* amorphous InGaZnO4, O atom (bonded to 3 In and 1 Zn; 3.15 Å from the defect) at interstitial H (charge -1; as a hydroxyl; nearest metals Ga at 2.4 Å, In at 2.5 Å, In at 2.7 Å, In at 2.9 Å and In at 3.1 Å): LAK on r²SCAN geometries (remark: such values missed their lab check; a learned potential made the glass; metals trap two of the electrons, and in HSE06 such forms are almost never as stable as charge +1; includes a lasting rearrangement of the glass) ¹⁷O quadrupolar coupling constant C_Q -1.46 MHz